formula & symmetry & functional & remark & E_above_hull [meV/atom] & density ρ [g/cm3] & total moment (4f moments not included) [μB per formula unit] \\
\hline
B5 Cu1 O10 Tb1 & Ibam, orthorhombic & r2SCAN meta-GGA & 4f levels left out & 29 & 4.30 & 1 \\